Computed values

BaHfAs2 [R-3m] by PET-OMat-S (machine-learned potential) (remark: without LO-TO splitting) → highest phonon wavenumber at q = 0 (without LO–TO splitting) 190 1/cm
ZrNi5Al4 [P4/mmm], (110) surface, 4.1 Å film by r2SCAN → work function 4.45 eV
MgFeIr2 [Fm-3m], neutral Fe vacancy, 32-atom cell by HSE06 → density of states within about 0.4 eV of the Fermi energy 0.400 states/eV per atom, electron spin polarization in an energy window around EF -5.74 %, net spin magnetization integrated over the cell 30.73 Bohr magnetons, max. atomic spin moment ms 3.703 Bohr magnetons
TiTa2WN4 [P3m1], (11-20) surface, 7.2 Å film by PET-OMat-S (machine-learned potential) → surface energy γ 2.42 J m⁻²
Cu2 S4 Si1 Zn1 [Pc, No. 7], silver substitutional on copper (site 2 of 2), sublattice concentration 1/8 by r2SCAN → lattice parameter a 6.155 Å, b 6.420 Å, lattice constant c 9.616 Å, average distance from the dopant site to its 4 nearest neighbors 2.485 Å, relative variation of the volume per atom 1.908 %
Nb4Mo3Cr [P4/mmm], (110) surface, 6.7 Å film by SOGGA → max. atomic spin moment ms 1.511 Bohr magnetons
Pb7 S5 Se1 Te1 [Imm2, No. 44], phosphorus substitutional on sulfur (site 5 of 5), 20% P doping by r2SCAN → lattice parameter a 4.245 Å, b 6.027 Å, lattice constant c 30.81 Å, average distance from the dopant site to its 6 nearest neighbors 2.939 Å, relative variation of the volume per atom -0.783 %
Pt8CoAuZn6 [Cmmm] by SevenNet-l3i5 (machine-learned potential) → Voigt–Reuss–Hill shear modulus 45.12 GPa, Young's modulus E in the Hill approximation 125.3 GPa, highest zone-center phonon frequency of the computed cell 220.5 1/cm, excess enthalpy over a mechanical mixture of I4/mmm Pt4AuZn3 and I4/mmm Pt4CoZn3 11.76 meV per atom, isotropic Poisson ratio (VRH) 0.389, polycrystalline longitudinal elastic wave velocity vl 4.004 km/s
Ba2 Li2 S5 Th1 [C2/m, No. 12], (010) surface, d_slab = 8.4 Å by HSEsol → ionisation energy 5.40 eV
Ge1 Na2 O5 Ti1 [P4/nmm, No. 129], neutral vacant oxygen site (1-fold site), relative to the pure elements, supercell of 36 atoms by LDA (remark: doubtful: it includes the strain energy of another functional's geometry) → E_form 6.20 eV
Ti3VC2 [P63/mmc], neutral V-on-Ti antisite (6-fold site), 48-atom cell, from the pure elements by r2SCAN (remark: doubtful: the cells may differ in a second way, such as a distortion that only some of them made, so their differences needn't come from the stated change) → E_form 0.25 eV
Mn2Co4SiGe [P4/mmm] by r2SCAN → total magnetic moment per atom 1.25 Bohr magnetons per atom